crystal, space group, functional, DOS at the Fermi level [per eV per atom]
orthorhombic Y₃IrAg, "Fmmm, no. 69", r2SCAN meta-GGA, 0.65
monoclinic IrIBr₆, "C2/m, no. 12", r2SCAN+rVV10, 0.67